Formula; Space group; Theory; Result
cubic CaYAgIn; F-43m, no. 216; DFT-r2SCAN; "shear modulus 22.7 GPa; Young's modulus 59.7 GPa; Poisson ratio 0.32; density 5.66 g/cm³; hydrostatic bulk modulus 54.1 GPa; universal anisotropy index 3.2"
monoclinic MgZrAu4; C2/m, no. 12; DFT-r2SCAN; "absorption of a small sphere in water (400 to 700 nm) 15 μm²/μm³; absorption of a small sphere in water (700 to 1350 nm) 6.6 μm²/μm³"